r²SCAN+rVV10 on rescaled r²SCAN geometries run on HfB2 (P6/mmm), H trapped at a vacancy of B, H next to 1 B (remark: not checked against measurements) finished: vacancy trapping energy of interstitial hydrogen neglecting zero-point energy (positive when trapping is favorable) = 1.94 eV, trapping energy of interstitial hydrogen at the vacancy (positive if trapping is favourable, including r2SCAN zero-point energy) = 2.02 eV